Calculated properties

1. La₅Bi₄As (No. 71): SevenNet-0 (machine-learned potential) formation energy -1.14 eV atom⁻¹
2. Ti₃MoSi₄ (No. 6): r2SCAN formation energy -0.66 eV atom⁻¹
3. Cd₃SbCl₃ (No. 6): PET-OMat-S (machine-learned potential) formation energy -0.82 eV atom⁻¹
4. Ir2Cu3Al3 (P3m1): LDA formation energy -0.34 eV atom⁻¹
5. InGa₂B₂P₅ (No. 160): PBEsol formation energy -0.06 eV atom⁻¹
6. Nb₂SSeTe₂ (No. 156), ordered P3m1 structure with 10% unlike-atom pairs: rVV10 formation energy -0.66 eV atom⁻¹
7. Mg₂NiCu₃ (No. 166): r2SCAN formation energy -0.14 eV atom⁻¹
8. In₂AlNAs₂ (No. 164): WC formation energy 0.08 eV atom⁻¹
9. MoVPt₂S₈ (No. 3): rev-vdW-DF2 formation energy -0.63 eV atom⁻¹
10. wurtzite ZnS (P63mc): r2SCAN formation energy -1.00 eV atom⁻¹ [experiment: ZnS (F-43m): formation enthalpy -205.98 kJ/mol, or -1.0674 eV/atom (298 K, more stable of two crystalline forms)]
11. Hg₃BiI₃ (No. 6): WC (remark: doubtful: it includes the strain energy of another functional's geometry) formation energy -0.28 eV atom⁻¹
12. Au₂Cu (No. 63): LAK (remark: doubtful: it includes the strain energy of another functional's geometry) formation energy 0.02 eV atom⁻¹